second TS for breaking the Si-Si bond of Si(SiH3)2(OH)-SiH3 (model cluster for silicon) by OH⁻ in water, 4 further explicit waters, etchant at 1 mol/L, associative path; at this point: Si-Si breaks by B3LYP-D4/C-PCM => Si–Si_LG distance (LG: leaving group) 3.650 Å, imaginary-mode frequency νi (magnitude) 34 cm-1